HSE06 on r2SCAN geometries gives an O atom (bonded to 3 Ga; 3.64 Å from the defect) at an O vacancy (charge +2; the missing O was bonded to 3 Ga; nearest metals Ga at 1.8 Å, Ga at 2.4 Å, Ga at 2.6 Å, Ga at 2.9 Å and Ga at 3.3 Å) in amorphous Ga-Zn oxide (Ga:Zn = 5:1) (remark: such values missed their lab check; a learned potential made the glass; includes a lasting rearrangement of the glass) a C_Q(¹⁷O) of 6.26 MHz. HSE06 ΔSCF gives an O atom (bonded to 2 Si at 1.60 Å with an angle of 157°; 3.0 Å into the amorphous SiO2 from the SiO2/HfO2 interface nearest the channel's upper face) in a stack of HfO2/SiO2/Si0.5Ge0.5(001) (channel strained to Si) (remark: atoms' shifts narrowly missed their lab check; one small model of the interface; the alloy is an ordered stand-in) an O 1s photoelectron peak shift in binding energy, zeroed at the mean line within the amorphous SiO2 film on the channel's upper side of -0.07 eV.